Simulation summary

Task: estimate the rev-vdW-DF2 result for adsorbed RuCl(CO) on Al-terminated RuAl(100).
Answer: Ru-Cl bond length within the adsorbate 2.44 Å

Q: What does rev-vdW-DF2 give for RuCl2(CO) adsorbed on the Ru(0001) surface (remark: some starts fell apart, so it may be short-lived)?
A: The Ru-Cl bond length within the adsorbate is 2.35 Å.